We ran PBEsol on Si: the Si(001) surface with 1 B and 2 Ga added, structure 55609a and found that its E − E_start is 0.23 eV.
When AlN: AlN with 1 C, 2 Sc and 1 H added, and 2 Al and 1 N removed, in charge state +1, structure 7bda07 is calculated with PBEsol, the E − E_start is -0.42 eV.
When HfO2: the (−111) surface of monoclinic HfO2 with 1 N, 1 O and 2 H added, structure c3f03e is calculated with PBEsol, the E − E_start is -4.10 eV.
We ran r2SCAN on Ge: germanium with 2 C and 1 P added, and 4 Ge removed, in charge state +1, structure 8ca79b and found that its E − E_start is -0.33 eV.
We ran r2SCAN on C: diamond with 3 C removed, in charge state −1, structure 9e9d5a and found that its E − E_start is -1.26 eV.
When InSe: monolayer InSe with 3 S added and 1 Se removed, structure 3a5b7c is calculated with PBEsol, the E − E_start is 0.00 eV.
We ran PBEsol on GaN: GaN with 1 C, 1 Mg and 1 H added, and 1 Ga and 1 N removed, in charge state −1, structure 5e4e42 and found that its E − E_start is -0.42 eV.
When MoSe2: monolayer MoSe2 with 1 Mo, 1 Ti and 1 H added, structure ae6e63 is calculated with PBEsol, the E − E_start is -1.92 eV.
We ran PBEsol on In2O3: In2O3 with 1 F and 2 H added, structure ae82ee and found that its E − E_start is -0.03 eV.
We ran PBEsol on Al2O3: the α-Al2O3(0001) surface with 1 Cl, 1 F and 2 H added, and 1 O removed, structure a8e102 and found that its E − E_start is -1.20 eV.
When SiC: 4H-SiC with 1 C and 2 N added, structure c4f340 is calculated with PBEsol, the E − E_start is -2.17 eV.
We ran PBEsol on ZrO2: monoclinic ZrO2 with 1 H added, in charge state +1, structure 5cbbff and found that its E − E_start is -0.69 eV.